Computed values

r2SCAN+rVV10 gives MgCd2Te2S (Cmc21) a B0 of 47 GPa.